DFT-r2SCAN run on KVO3 (130) surface (Pbcm) finished: surface formation energy = 0.35 J m-2
DFT-r2SCAN run on scheelite-type RbReO4 finished: volumetric mass density = 4.95 g/cc, cohesive energy (E_coh) = 5.33 eV per atom; vs measured: density 4.99 g/cm³ (H0_4)
DFT-r2SCAN run on Hf5Sn4 (P63/mcm), (10-11) surface finished: surface formation energy = 1.50 J m-2
DFT-r2SCAN run on Heusler ScPd2Al (Fm-3m) finished: shear modulus μ = 44 GPa, Young's modulus of elasticity = 119 GPa
DFT-r2SCAN run on MoGaAl (111) surface (Fdd2) finished: surface formation energy = 1.70 J m-2
DFT-r2SCAN run on MnRhP (0001) surface (P-62m) finished: surface formation energy = 1.70 J m-2
r2SCAN+rVV10 run on In2SeS2 (R-3m) finished: ΔHf = -0.71 eV per atom
DFT-r2SCAN run on Ti14W4B4C17 (R-3m) finished: ΔHf = -0.78 eV per atom
DFT-r2SCAN run on TiTc2Si (311) surface (Fm-3m) finished: workfunction = 3.82 eV
DFT-r2SCAN run on CoNiSi4 (P4/mmm) finished: volumetric mass density = 5.03 g/cc, E_hull (compound itself excluded from the hull) = -27 meV/atom, cohesive energy (E_coh) = 5.10 eV per atom, electronic DOS g(EF) = 0.17 per eV per atom
r2SCAN+rVV10 run on Ra2P2S6 (1-10) surface (P-1) (remark: perhaps lowered by a distortion) finished: surface formation energy = 0.36 J m-2
r2SCAN+U+rVV10 run on Cu2O (Pbcm) finished: theoretical band-gap energy = 0.97 eV; vs measured: Cu2O (cuprite, Pn-3m): band gap 2.0 eV
r2SCAN+U+rVV10 run on VWO5 (001) surface (P4/n) finished: ionization potential (IP) = 7.07 eV
DFT-r2SCAN run on La3GdW6O23S (P1) finished: ΔHf = -2.77 eV per atom
HSEsol run on Zn8Ga4NbSb3N16 (P1) finished: ΔHf = -0.27 eV per atom
rev-vdW-DF2 run on ternary skutterudite Co2Ge3Te3 finished: theoretical band-gap energy = 0.46 eV; vs measured: band gap 0.77 eV (n-type)
r2SCAN+rVV10 run on KTeO3F (P21/c) finished: theoretical band-gap energy = 3.24 eV
rev-vdW-DF2 run on Bi2Se2S (P-3c1) finished: ΔHf = -0.39 eV per atom
DFT-r2SCAN run on Mn4PbGe (P4/nmm) finished: volumetric mass density = 7.80 g/cc, cohesive energy (E_coh) = 3.24 eV per atom, electronic DOS g(EF) = 0.738 per eV per atom
DFT-r2SCAN run on Zr4Ni2N (Fd-3m) finished: bulk elastic modulus = 155 GPa
r2SCAN+rVV10 run on ZnB2O4 (I-4) finished: cell volume per atom = 8.2 Å³/atom
r2SCAN+rVV10 run on Ga2SiTe (P-4m2) finished: bulk elastic modulus = 60 GPa
DFT-r2SCAN run on VGaGe (111) surface (Fdd2) finished: surface formation energy = 1.41 J m-2
DFT-r2SCAN run on Li4Mg24Zn8Hf3O40 (P1) finished: volumetric mass density = 4.98 g/cc, E_hull (compound itself excluded from the hull) = 67 meV/atom, cohesive energy (E_coh) = 5.10 eV per atom